We ran LAK on r²SCAN geometries on a Zn atom (bonded to 4 O; 3.45 Å from the defect) at an O vacancy (charge +2; the missing O was bonded to 1 In, 1 Ga and 1 Zn; nearest metals Ga at 2.3 Å, Zn at 2.4 Å, In at 2.5 Å, Ga at 2.7 Å and Zn at 3.2 Å) in amorphous mixed oxide of indium, gallium and zinc in the atomic proportions 1:3:6 (remark: such values missed their lab check; a learned potential made the glass) and found that its quadrupole coupling C_Q of ⁶⁷Zn is 21.5 MHz.
We ran r2SCAN on a Zn atom (bonded to 4 O; 3.41 Å from the defect) at an O vacancy holding one H (charge +1; as H on metal; the missing O was bonded to 2 In and 2 Zn; nearest metals In at 2.1 Å, Zn at 2.2 Å, In at 2.5 Å, Zn at 2.7 Å and Zn at 2.7 Å) in amorphous In-Zn mixed oxide with a molar In-to-Zn ratio of 1:3 (remark: such values missed their lab check; a learned potential made the glass) and found that its quadrupole coupling C_Q of ⁶⁷Zn is -32.4 MHz and its field-gradient asymmetry η is 0.31.